Simulation summary

Ge (germanium), point defect As_{Ge}, 1 out of 32; optB86b-vdW; average DOS within approximately ±0.4 eV of the Fermi level 0.184 states/eV per atom